Calculated properties

crystal, system, theory, mean length of its Cl-Hf bonds to the surface (before the kick) [Å], Bader charge of the kicked Cl (before the kick) [e], mean Bader charge of the Hf bonded to it (before the kick) [e]
"rearranged form of bare monoclinic HfO2(001), then modified (added HCl: 0.9 per nm²)", "recoil ejection of Cl from the surface, kick along the outward normal to the Cl atom, which has 2 Cl-Hf bonds to the surface and lies 0.86 Å below the highest atom, 1.06 nm² cell at 0 K", r2SCAN, 2.65, -0.71, 2.59